Crystal  Symmetry  Case  Theory  Result
NbTa₃Si₄  #47  -  r2SCAN meta-GGA  density of states within about 0.2 eV of the Fermi energy 0.370 states/eV per atom
IrPt₃Si₄  #6  -  LAK  density of states within about 0.2 eV of the Fermi energy 0.204 states/eV per atom
Ti4VN5  R-3m  +2.25% biaxial strain in the (11-20) plane  DFT (PBEsol)  density of states within about 0.2 eV of the Fermi energy 0.477 states/eV per atom; E_strain 17.15 meV per atom; direction-averaged in-plane stress σ_ip (positive for tension) 13.09 GPa
MoN  #194  -2.4% (0001) biaxial strain, out-of-plane dimension fixed  optB88-vdW  density of states within about 0.2 eV of the Fermi energy 0.358 states/eV per atom
FeCo₉  #38  -3% axial strain in the [010] direction  DFT-LDA  density of states within about 0.2 eV of the Fermi energy 1.065 states/eV per atom; DOS spin polarization near E_F -48.33 %; largest atomic spin magnetic moment 2.219 Bohr magnetons
Ta₃V₃GaGe  #146  +1.5% (10-10) biaxial strain, out-of-plane dimension fixed  DFT (PBEsol)  density of states within about 0.2 eV of the Fermi energy 1.540 states/eV per atom; E_strain 7.930 meV per atom; direction-averaged in-plane stress σ_ip (positive for tension) 5.614 GPa
TaRuAgCo  #47  -  r2SCAN meta-GGA  density of states within about 0.2 eV of the Fermi energy 0.354 states/eV per atom; ⟨v_F⟩ 4.186 10⁵ m/s; DOS spin polarization near E_F -57.90 %; largest atomic spin magnetic moment 1.244 Bohr magnetons
ZrTaNb₂N₄  #166  -  SCAN  density of states within about 0.2 eV of the Fermi energy 0.380 states/eV per atom
Bi₂FeAlO₆  #12  at p = 4 GPa  DFT (PBEsol)  density of states within about 0.2 eV of the Fermi energy 0.281 states/eV per atom; DOS spin polarization near E_F -59.48 %
TaNbC₂  #187  -  DFT (PBEsol)  density of states within about 0.2 eV of the Fermi energy 0.813 states/eV per atom; ⟨v_F⟩ 3.573 10⁵ m/s
NbTa₅  #65  -  DFT-LDA  density of states within about 0.2 eV of the Fermi energy 1.306 states/eV per atom
LiScAuSn  #216  -  r2SCAN+SOC  density of states within about 0.2 eV of the Fermi energy 0.502 states/eV per atom; ⟨v_F⟩ 4.389 10⁵ m/s
PbSiCSn  #156  -  DFT (PBE)  density of states within about 0.2 eV of the Fermi energy 0.309 states/eV per atom; ⟨v_F⟩ 7.835 10⁵ m/s
AuZn₄Al₅  #8  -  DFT (PBEsol)  density of states within about 0.2 eV of the Fermi energy 0.334 states/eV per atom
V₂GeO  #65  -  DFT (PBE)  density of states within about 0.2 eV of the Fermi energy 0.719 states/eV per atom
WMoSi₄  #12  biaxial ε_∥ = +2%, (001) plane  DFT (PBE)  density of states within about 0.2 eV of the Fermi energy 0.105 states/eV per atom